Simulation summary

SCAN gives InGaTe5 [#36] (remark: doubtful: it includes the strain energy of another functional's geometry) a formation energy referenced to the Cc phases of In2Te5 and Ga2Te5 of 5.315 meV atom⁻¹.
PET-MAD-S 1.6+D3(BJ) (machine-learned potential) gives ordered In0.5Ga1.5Te5 [#8] (remark: doubtful) a formation energy referenced to the Cc phases of In2Te5 and Ga2Te5 of 5.148 meV atom⁻¹.